DFT results

| Compound | Symmetry | Theory | Electron effective mass [m_e] |
|---|---|---|---|
| Mg2HgZn3S6 | P3m1 | DFT-PBEsol | 0.18 |
| TlSnF3 | R-3 | MVS | 0.98 |